Calculated properties

According to CCSD(T)//ωB97X-D3(BJ), the gas-phase dissociative ionization e⁻ + SnMeCl → SnMe⁺ + Cl + 2 e⁻ (remark: not checked against measurements) has a thermochemical threshold Eth(0 K) of 10.74 eV. At the r2SCAN-D4//ωB97X-D3(BJ) level, the gas-phase dissociative ionization e⁻ + SnCl4(NMe3) → SnCl3(NMe3)⁺ + Cl + 2 e⁻ (remark: not checked against measurements) shows a thermochemical threshold Eth(0 K) of 9.92 eV. According to ωB97M-V//ωB97X-D3(BJ), dissociative electron ionisation of an isolated IrCl2Br2 molecule giving neutral IrCl2Br, Br⁺ and 2 outgoing electrons (remark: not checked against measurements; a ground state's spin is unsure) has a thermochemical threshold Eth(0 K) of 13.29 eV. According to r2SCAN-D4//ωB97X-D3(BJ), dissociative electron attachment to gas-phase BiCl producing Bi⁻ and Cl (remark: not checked against measurements) has a thermochemical threshold Eth(0 K) of 2.04 eV. At the CCSD(T)//ωB97X-D3(BJ) level, dissociative electron ionisation of an isolated BH(NH3) molecule giving neutral B(NH3), H⁺ and 2 outgoing electrons (remark: not checked against measurements; a ground state's spin is unsure; spin-contaminated) shows a thermochemical threshold Eth(0 K) of 17.14 eV. At the PBE0-D3(BJ)//ωB97X-D3(BJ) level, dissociative electron attachment to gas-phase CuCl(NH2) yielding Cl⁻ and Cu(NH2) (remark: not checked against measurements; the double hybrid and the other functionals disagree) shows a thermochemical threshold Eth(0 K) of 0.13 eV. At the ωB97M-V//ωB97X-D3(BJ) level, the gas-phase dissociative electron attachment e⁻ + Mo(NtBu)(OH) → Mo(NtBu)⁻ + OH (remark: not checked against measurements) shows a thermochemical threshold Eth(0 K) of 4.23 eV. At the r2SCAN-D4//ωB97X-D3(BJ) level, dissociative electron attachment to gas-phase TiI2 yielding I⁻ and TiI (remark: not checked against measurements) shows a thermochemical threshold Eth(0 K) of 0.56 eV. According to r2SCAN-D4//ωB97X-D3(BJ), dissociative electron attachment to gas-phase VOCl yielding Cl⁻ and VO (remark: not checked against measurements) has a thermochemical threshold Eth(0 K) of 0.70 eV. At the PBE0-D3(BJ)//ωB97X-D3(BJ) level, the gas-phase dissociative electron attachment e⁻ + CFClI2 → CFClI⁻ + I (remark: not checked against measurements) shows a thermochemical threshold Eth(0 K) of -0.39 eV. At the PBE0-D3(BJ)//ωB97X-D3(BJ) level, dissociative electron attachment to gas-phase MoF4Cl yielding F⁻ and MoF3Cl (remark: not checked against measurements) shows a thermochemical threshold Eth(0 K) of 0.55 eV. According to CCSD(T)//ωB97X-D3(BJ), dissociative electron ionisation of an isolated SiH2 molecule giving neutral SiH, H⁺ and 2 outgoing electrons (remark: not checked against measurements) has a thermochemical threshold Eth(0 K) of 16.84 eV. According to CCSD(T)//ωB97X-D3(BJ), the gas-phase ion-pair formation e⁻ + Se(OH)(OMe) → Se(OMe)⁺ + OH⁻ + e⁻ (remark: not checked against measurements) has a thermochemical threshold Eth(0 K) of 9.86 eV. According to PBE0-D3(BJ)//ωB97X-D3(BJ), the reaction ScHCl2(g) + e⁻ → ScHCl⁻(g) + Cl(g) (remark: not checked against measurements) has a thermochemical threshold Eth(0 K) of 4.11 eV. According to PBE0-D3(BJ)//ωB97X-D3(BJ), dissociative electron attachment to gas-phase CuF yielding F⁻ and Cu (remark: not checked against measurements) has a thermochemical threshold Eth(0 K) of 0.71 eV. According to r2SCAN-D4//ωB97X-D3(BJ), the gas-phase ion-pair formation e⁻ + GeMeBr2 → GeMeBr⁺ + Br⁻ + e⁻ (remark: not checked against measurements) has a thermochemical threshold Eth(0 K) of 7.48 eV.